{"compound": "amorphous multicomponent oxide with In, Ga and Zn cations in a mole ratio of 2:1:3", "system": "Zn atom (bonded to 3 O and 1 H; to 4 O without the defect; 1.72 Å from the defect) at an O vacancy holding one H (charge +1; as H on metal; the missing O was bonded to 1 Ga and 3 Zn; nearest metals Zn at 1.8 Å, Zn at 2.0 Å, Zn at 2.3 Å, Ga at 2.9 Å and Zn at 3.4 Å)", "method": "LAK on r²SCAN geometries", "remark": "such values missed their lab check; a learned potential made the glass", "⁶⁷Zn quadrupole coupling constant (C_Q) [MHz]": -9.3}
{"compound": "4H-SiC with SiO2 films on its polar faces", "system": "O atom (bonded to 1 Si at 1.59 Å and 1 Sb at 1.94 Å with an angle of 142°; bonded to the added Sb; 4.8 Å into the amorphous SiO2 from the interface at the Si face (0001) of 4H-SiC) at a Si dangling bond (backed by three O) with Sb in place of the Si (charge 0; 4.8 Å into the amorphous SiO2 from the interface at the Si face (0001) of 4H-SiC) in a stack", "method": "HSE06 ΔSCF", "remark": "atoms' shifts narrowly missed their lab check; one small model of the interface", "ΔE_B(O 1s) referenced to the average line position inside the a-SiO2 layer without the defect [eV]": -1.22}
{"compound": "pristine Ti(0001)", "system": "surface Ti atom (bonded to 9 Ti, and to Cl and Hf of the adsorbate; 0.1 Å above the adsorbate-free surface's top heavy atom; one of 4 alike) beside reacted HfCl4 (split into Cl2Hf (on Ti) and 2 × Cl (on Ti)), θ = 0.84 nm⁻²", "method": "RPBE ΔSCF on r²SCAN+rVV10 geometries", "remark": "its lab check passed, but had no case like this; other products may be lower", "Ti 2p3/2 core-level binding energy (CLBE, Fermi-level reference, aligned to one measured peak) [eV]": 453.73, "ΔE_B(Ti 2p3/2) relative to the substrate line [eV]": 0.00}
{"compound": "HfSiO4", "space_group": "I41/amd", "system": "P on Si's site next to Y on Hf's site, charge +1, spin 1/2, about Cs symmetry, nucleus: O with 1 Si at 1.59 Å, 1 Hf at 2.12 Å and 1 Y at 2.35 Å, 2.52 Å from the atom with the most spin", "method": "r²SCAN on HSE06 geometries", "remark": "in a test radical the isotropic part was over 25% off the all-electron value", "isotropic part of the ¹⁷O hyperfine tensor [MHz]": -3.29, "¹⁷O anisotropic hfi parameter (A∥ − a)/2 [MHz]": -6.54}
{"compound": "beta-Ga2O3", "space_group": "C2/m", "system": "Ce on Ga's site, octahedral Ga site, charge +1, no free-carrier scattering, averaged over directions", "method": "HSE06 (partly with r²SCAN force constants) + T-matrix and Boltzmann transport", "remark": "the same calculation in r2SCAN missed its lab check on dopants that give free carriers; the defect's scattering is probably a little low", "defect density required to reduce the lattice thermal conductivity by 10% at 300 K [per cm³]": 2.1e+19, "defect density required to reduce the lattice thermal conductivity by 50% at 300 K [per cm³]": 4.5e+20}
{"compound": "amorphous multicomponent oxide with In, Ga and Zn cations in a mole ratio of 1:2:1", "system": "O atom (bonded to 1 In, 1 Ga and 2 Zn; 2.85 Å from the defect) at interstitial H (charge +1; as a hydroxyl; nearest metals Ga at 2.4 Å, Zn at 2.6 Å, Ga at 2.7 Å, Ga at 3.3 Å and In at 3.4 Å)", "method": "r2SCAN", "remark": "not checked against measurements; a learned potential made the glass; without the cell's charged background, about 0.2 eV higher per unit of positive charge; with the core hole its sign may differ", "initial-state ΔBE(O 1s) vs. the O mean in the defect-free film [eV]": 0.24, "initial-state ΔBE(O 1s) vs. the same atom without the defect [eV]": 0.11}
{"compound": "the reaction HI* → H* + I* on Al/Co-terminated CoAl(110) precovered with 3.3 I per nm²", "system": "0.91 nm² cell", "method": "harmonic transition-state theory on RPBE//rev-vdW-DF2", "remark": "the saddle is mainly another motion than the bond's breaking", "base-10 logarithm of the forward reaction rate constant in s⁻¹ at 200 °C": 12.3, "base-10 logarithm of the forward reaction rate constant in s⁻¹ at 300 °C": 12.3, "base-10 logarithm of the forward reaction rate constant in s⁻¹ at 400 °C": 12.3, "log10 of the site-normalized backward rate constant in s⁻¹ at unit coverages, 300 °C": -8.1}
{"compound": "clean (-111) face of ZrO2 in the monoclinic phase", "system": "Cl atom (bonded to Mo; Cl-Mo 2.29 Å) of intact adsorbed MoOCl4, θ = 0.75 nm⁻²", "method": "r²SCAN on r²SCAN+rVV10 geometries", "remark": "partly dissociated, with a bond stretched by over 18%", "ground-state Bader charge of Cl [e]": -0.44}
{"compound": "h-boron nitride", "space_group": "P6_3/mmc", "system": "(Si_B–V_N) defect complex, at the measured lattice, charge -1, spin 1/2, about C2 symmetry, nucleus: N with 3 B at 1.40 to 1.44 Å, 2.76 Å from the atom with the most spin, mean of 2 alike", "method": "r²SCAN on HSE06 geometries", "quadrupolar coupling constant C_Q for nitrogen-14 [MHz]": 0.65, "N↑ − N↓ in the atom's Voronoi cell [electrons]": 0.020}
{"compound": "reaction Rh(MeCp)(chd)* + O* → Rh(MeCp)* + cyclo[CH(O)CHCH2CH2CHCH]* on Rh(100)", "system": "chd: 1,3-cyclohexadiene", "method": "optB88-vdW//rev-vdW-DF2", "remark": "the same calculation in rev-vdW-DF2 missed its lab check; an adsorbed state has a lower form, perhaps behind a barrier; the path may rise further; only an estimate, as no saddle converged", "ΔE‡ from the separately adsorbed reactants [eV]": 0.60}
{"compound": "the reaction Co(acac)2* → Co(CH3C(O)CHC(CH2)O)(acac)* + H* on Co/Si-terminated CoSi(100) precovered with 14.1 Si per nm²", "system": "1.56 nm² cell, acac: acetylacetonate", "method": "r²SCAN+rVV10//rev-vdW-DF2", "remark": "the same calculation in rev-vdW-DF2 missed its lab check on clean surfaces' barriers; the surface itself rearranges; an adsorbed state may be short-lived; the slab's lower magnetic state isn't used; may be bound too weakly, as this method favours another spin", "energy barrier for the surface reaction from the adsorbed initial state [eV]": 1.18}
{"compound": "amorphous In-Ga-O with In:Ga = 1:2", "system": "In atom (neighbours O at 2.08, 2.12, 2.19, 2.21, 2.21 and 2.45 Å; nearest metal Ga at 3.28 Å; 5.79 Å from the defect) at an O vacancy holding one H (charge 0; as H on metal; the missing O was bonded to 1 In and 2 Ga; nearest metals Ga at 1.7 Å, Ga at 1.9 Å, Ga at 3.0 Å, Ga at 3.2 Å and In at 3.3 Å)", "method": "LAK on r²SCAN geometries", "remark": "a learned potential made the glass; it may ionize in a larger cell; this form is never the stable one in HSE06", "l = 0 component of the spin population in the atom's PAW augmentation sphere [electrons]": 0.004, "p-projected spin density integrated over the atomic PAW sphere [electrons]": 0.001, "l = 2 spin population in the atom's PAW augmentation sphere [electrons]": 0.001}
{"compound": "vacancy-compensated Nd-doped Pca2₁ HfO2, Nd on 6.25% of cation sites and vacancies on 1.56% of O sites", "system": "film orientation (111), biaxial strain 0%, one Hf30Nd2O63 SQS, switching path: uniform, via Pbcm, oxygen through the cation planes", "method": "HSE06 on r²SCAN+rVV10 geometries", "remark": "not checked against measurements", "polarization switching barrier [meV per formula unit]": 180.1}
{"compound": "niobium disilicide", "space_group": "P6_222", "system": "vacancy-assisted calcium migration, Si sublattice, paired with V_Si, rich limits at the elemental references or the onset of spontaneous vacancy formation, other compounds not considered", "method": "r2SCAN", "remark": "this method missed its lab check; diffusion in real samples may be far faster", "E_a for diffusion, equilibrium c_v, Nb-rich [eV]": 2.03, "E_a for diffusion, equilibrium c_v, Si-rich [eV]": 2.84}
{"compound": "palladium silicide", "space_group": "P-62m", "system": "Fe2P-type", "method": "r2SCAN", "cell length a [Å]": 6.476, "lattice parameter c [Å]": 3.498, "lab value": "a = 6.5 Å (Fe2P type)"}
{"compound": "InF3(01-12)", "system": "reaction In(CF3COO)* + F* + CF3COOH(g) → In(CF3COO)2* + HF(g) at a top In atom (originally bonded to 6 F), 1.17 nm² cell", "method": "rev-vdW-DF2//r²SCAN+rVV10", "remark": "not checked against measurements; a state may be metastable", "reaction energy ΔE for taking up the ligand [eV]": 0.06}
{"compound": "clean In0.5Ga0.5As(110) surface", "system": "surface In atom (bonded to 3 As, and to 2 F of the adsorbate; 2.4 Å below the adsorbate-free surface's top heavy atom) beside reacted ClF3 (split into Cl (on As and In), F (on Ga), F (on In) and F (on Ga and In)), θ = 0.69 nm⁻²", "method": "r²SCAN on r²SCAN+rVV10 geometries", "remark": "the alloy is an ordered stand-in; other products may be lower", "ground-state Bader charge of In [e]": 1.26, "Bader charge on core-ionised In, counting the hole's positive charge [e]": 1.44}
{"compound": "bimolecular gas-phase exchange MoCl4 + GeH4 → MoHCl3 + GeH3Cl", "method": "ωB97M-V//ωB97X-D3(BJ)", "remark": "not checked against measurements", "enthalpy barrier at 298 K with respect to the free reactants on the triplet potential energy surface [kJ mol⁻¹]": 103.8}
{"compound": "gas-phase dissociative electron attachment e⁻ + MnEt(CO)4 → Mn(CO)4⁻ + C2H5", "method": "r²SCAN-D4//ωB97X-D3(BJ)", "remark": "not checked against measurements", "thermodynamic threshold energy at 0 K [eV]": -0.02}
{"compound": "amorphous In-Ga-Zn oxide (In:Ga:Zn = 4:1:1)", "system": "In atom (bonded to 6 O; 3.84 Å from the defect) at an O vacancy with one H 3.5 Å away (charge -1; as H on metal; the missing O was bonded to 2 In and 1 Ga; the metals nearest to the vacant site are In at 1.7 Å, In at 1.8 Å, In at 2.1 Å, In at 3.0 Å and In at 3.6 Å)", "method": "LAK on r²SCAN geometries", "remark": "such values missed their lab check, which had only other elements; a learned potential made the glass; it may ionize in a larger cell; metals trap two of the electrons, and in HSE06 such forms are almost never as stable as charge +1", "C_Q (e²qQ/h) of ¹¹⁵In [MHz]": -176}
{"compound": "gas-phase ligand exchange Ta(N(CH3)2)5 + SiH2Cl2 → TaH(N(CH3)2)4 + SiHCl2N(CH3)2", "method": "PBE0-D3(BJ)//ωB97X-D3(BJ)", "remark": "not checked against measurements", "enthalpy of the singlet transition state for step 1 of 2 relative to the separated reactants at 298 K [kJ mol⁻¹]": 6.1}
{"compound": "hydroxylated α-cristobalite SiO2(101) (single silanols, 4.9 OH/nm²)", "system": "reaction O-Si(SiCl3)Cl2* + H2O2 → O-Si(SiCl3)Cl(OOH)* + HCl (co-reactant's ligand exchange; following O-H* + Si2Cl6 → O-Si(SiCl3)Cl2* + HCl; the grafted Si is bonded to one O of the surface; SiCl3 = trichlorosilyl), in-plane supercell area of 1.63 nm²", "method": "HSE06-D3(BJ)//r²SCAN+rVV10 with a ωB97M-V cluster correction", "remark": "not checked against measurements", "energy of adsorption of the unreacted species (exothermic taken as negative) [eV]": -0.61, "reaction energy from separated reactants to separated products [eV]": -0.05, "reaction energy from isolated reactants to adsorbed products (before desorption) [eV]": -0.39, "energy required to desorb the gaseous product [eV]": 0.34}
{"compound": "pristine Ni(111)", "system": "ordered monolayer of the phosphonic acid C11H23O3P (R-PO(OH)2 → RPO3H* + ½ H2, R = undec-10-enyl), areal density 3.85 nm⁻², 1-molecule supercell", "method": "rev-vdW-DF2", "remark": "this kind of calculation missed its lab check; such changes were mostly too negative", "work function change upon coating [eV]": -0.87}
{"compound": "2H-aluminum nitride", "system": "(Hf_Al–Ti_Al) defect complex, charge +1, spin 1/2, about Cs symmetry, nucleus: Ti with 4 N at 1.94 to 2.08 Å, part of the defect and with the most spin", "method": "DD-PBE0 on HSE06 geometries", "N↑ − N↓ in the atom's Voronoi cell [electrons]": 0.821}
{"compound": "antiparallel bilayer of CdI2-type ZnBr2 on SnSe2 sliding from AbC AcB to AbC BaC stacking", "system": "stacking notation starts at the bottom, capitals mark anions, common in-plane lattice imposed on the layers", "method": "rev-vdW-DF2", "remark": "not checked against measurements; sensitive to the choice of valence shells", "E_bind in the AbC AcB configuration [meV Å⁻²]": 14.74, "sliding barrier out of AbC AcB stacking [meV per unit cell]": 14.75, "E_b per area for sliding from AbC AcB stacking order [meV Å⁻²]": 1.180, "sliding barrier out of AbC BaC stacking [meV per unit cell]": 12.42, "peak shear stress τ_max, sliding from the AbC AcB stacking [MPa]": 262}
{"compound": "AbbA BaaB stacking of GaSe-type Ga2SeTe (Te-Ga-Ga-Se from the bottom) on GaSe-type Ga2SeTe (Se-Ga-Ga-Te from the bottom)", "system": "site order: bottom to top, uppercase = anion", "method": "r²SCAN+rVV10", "remark": "not checked against measurements", "van der Waals gap (distance between facing atomic planes) [Å]": 3.596, "interlayer shear mode of rigid layers [cm⁻¹]": 12.6, "interlayer breathing mode of rigid layers [cm⁻¹]": 22.8}
{"compound": "amorphous InGaZnO4 with 6.9 OH per nm²", "system": "surface Ga atom (bonded to 4 O, and to N of the adsorbate; 0.9 Å below the adsorbate-free surface's top heavy atom) beside the adsorbed product of the step O-W(NtBu)2(NMe2)* + H2O → O-W(NtBu)2(OH)* + HNMe2 (earlier: W(NtBu)2(NMe2)2 binds at O-H and loses NMe2 as HNMe2), coverage 0.86 per nm²", "method": "PBEsol ΔSCF on r²SCAN+rVV10 geometries", "remark": "its lab check passed, but had no case like this; one small patch, and a learned potential made the glass; the surface is metastable, as it has a lower form; its calibration, in a metal, may not carry over; the product may have lower forms", "Ga 2p3/2 BE (vs. E_vac of the adsorbate-free surface, one-point calibration to experiment) [eV]": 1121.57}
{"compound": "HF on the Si-terminated RhSi(011) surface (MnP type, axes b < a < c) with a precoverage of 10.1 F per nm²", "system": "in-plane cell area 1.58 nm²", "method": "optB88-vdW//rev-vdW-DF2", "remark": "the same calculation in rev-vdW-DF2 missed its lab check on clean surfaces; the surface itself rearranges; the layer rearranges into a lower form than its reference; the layer has a lower arrangement that the search missed; may include a further rebuilding of the surface", "ΔE_ads (negative for stable adsorption) [eV]": -0.42, "E_ads − E_ads(clean surface), positive if weaker [eV]": -0.09}
{"compound": "ScF3(100) surface at a six-coordinate site", "system": "reaction Sc(Me2amd)3* → Sc vacancy + Sc(Me2amd)3(g) (Me2amd = N,N'-dimethylacetamidinate) at a top Sc atom (originally bonded to 6 F), surface area of 1.62 nm² per cell", "method": "ωB97M-V//r²SCAN+rVV10", "remark": "not checked against measurements; a state may be metastable; includes a rearrangement of the surface; the vacancy's form may be peculiar to r2SCAN+rVV10", "energy cost of releasing the etch product from the surface into the gas phase [eV]": 3.55}
{"compound": "bare CoSi2(111) slab whose topmost trilayer is Si–Co–Si", "system": "reacted PCl3 (split into P (on Co and Si), 2 × Cl (on Si) and Cl (on Co and Si)), θ = 0.91 nm⁻²", "method": "r²SCAN on r²SCAN+rVV10 geometries", "remark": "other products may be lower", "Φ_(surface+adsorbate) [eV]": 5.29}
{"compound": "hydroxylated h-La2O3(0001) with 10.0 OH nm⁻²", "system": "surface O atom (bonded to H and 2 La, and to Al of the adsorbate; 0.2 Å above the adsorbate-free surface's top heavy atom) beside the adsorbed product of the step O-H* + AlCl3 → O-AlCl2* + HCl, θ = 0.83 nm⁻²", "method": "r²SCAN on r²SCAN+rVV10 geometries", "remark": "one of several forms of this termination; the surface is metastable, as it has a lower form; the product may have lower forms; a little less sure, as it converged slowly", "Bader charge on core-ionised O, counting the hole's positive charge [e]": -0.89}
{"compound": "the gas-phase protolysis SiF4 + HBr → SiBrF3 + HF", "method": "transition-state theory with Eckart tunneling on ωB97M-V//ωB97X-D3(BJ)", "remark": "this method missed its lab check on rates", "log10(k_∞/cm³ molecule⁻¹ s⁻¹) at 100 °C": -35.0, "log10(k_∞/cm³ molecule⁻¹ s⁻¹) at 200 °C": -30.2, "log10(k_∞/cm³ molecule⁻¹ s⁻¹) at 300 °C": -27.0, "log10(k_∞/cm³ molecule⁻¹ s⁻¹) at 400 °C": -24.8}